Computed values

the reaction CH3CH2OH* → CH2CH2OH* + H* on Mo(110) precovered with 4.5 N(CH3)2 per nm², 1.12 nm² cell
functional: RPBE//rev-vdW-DF2
remark: not checked against measurements; the layer rearranges into a higher form than its reference, and a lower one may exist
reaction energy at infinite separation of the adsorbed species: 0.47 eV

splitting of surface-bound H₂O₂ into 2 surface-bound OH fragments on the (111) face of rhodium already carrying 9.9 CO per square nanometer, 1.01 nm² cell
functional: r2SCAN+rVV10//rev-vdW-DF2
remark: not checked against measurements; the slab's lower magnetic state isn't used
reaction energy at infinite separation of the adsorbed species: -2.61 eV

H₂* → 2 H* on aluminum-terminated Al₃Ta(110) precovered with 6.5 iodine atoms per square nanometre, 1.4 nm² cell
functional: r2SCAN+rVV10//rev-vdW-DF2
remark: not checked against measurements; the surface itself rearranges; the layer rearranges into a lower form than its reference; the layer has a lower arrangement that the search missed
reaction energy at infinite separation of the adsorbed species: -0.44 eV

reaction Mo((CH3)3CN)2(N(CH3)2)* → Mo((CH3)3CN)2* + N(CH3)2* on Si-terminated Mo5Si3(110)
functional: RPBE//rev-vdW-DF2
remark: this method puts whole depositions too far uphill
reaction energy at infinite separation of the adsorbed species: -1.03 eV

splitting of adsorbed SiHBr into adsorbed SiH and one bromine adatom on the silicon-terminated (210) face of HfSi (axis lengths b < c < a)
functional: optB88-vdW//rev-vdW-DF2
remark: not checked against measurements
reaction energy at infinite separation of the adsorbed species: -0.19 eV

Ge(100)-(2×1) fully covered by OH–Ge–Ge–H dimers, all oriented the same way within the row, etch step (*Ge)2(*GeH)Ge(OH) + HBr(g) → (*Ge)(*GeH)GeBr(OH) + *GeH (HBr breaking the Ge-Ge back bond), at the Ge that starts bonded to O at 1.80, Ge at 2.44, Ge at 2.45 and Ge at 2.52 Å, whose 2.44 Å bond breaks, 1.28 nm² cell
functional: RPBE//r2SCAN+rVV10
remark: not checked against measurements
product energy minus the sum of the isolated reactant energies: 0.20 eV

reaction Hf(NH2)CpCl2* → Hf(NH2)Cl2* + (Cp)* on Hf/N-terminated HfN(100)
functional: RPBE//rev-vdW-DF2
remark: this method puts whole depositions too far uphill
reaction energy at infinite separation of the adsorbed species: 0.59 eV

AlClI* → AlCl* + I*, Al/Cu-terminated η2-CuAl(001), axes b < c < a
functional: rev-vdW-DF2
remark: this method puts whole depositions too far uphill
reaction energy at infinite separation of the adsorbed species: -0.08 eV

the reaction cyclo[CCCH2CH2CCHCH2CH]* → cyclo[CCCH2CH2CCCH2CH]* + H* on Ir(100)
functional: rev-vdW-DF2
remark: not checked against measurements
reaction energy at infinite separation of the adsorbed species: -0.57 eV

Si(111), with one H on each top Si atom, etch step (*Si)3SiBr + HCl(g) → (*Si)2SiBrCl + *SiH (HCl breaking the Si-Si back bond), 1.15 nm² cell
functional: rev-vdW-DF2//r2SCAN+rVV10
remark: not checked against measurements; other bonds change too; the product probably lies well above its usual form
product energy minus the sum of the isolated reactant energies: 1.24 eV

CH₃CH₂CH₂C* dissociating to CH₃CH₂CHC* + H* on Al/Cu-terminated θ-CuAl₂(101)
functional: rev-vdW-DF2
remark: not checked against measurements
reaction energy at infinite separation of the adsorbed species: 0.00 eV

reaction MoBr* + H* → Mo* + HBr* on Si-terminated hexagonal MoSi2(10-11)
functional: r2SCAN+rVV10//rev-vdW-DF2
remark: this method puts whole depositions too far uphill
reaction energy at infinite separation of the adsorbed species: 2.77 eV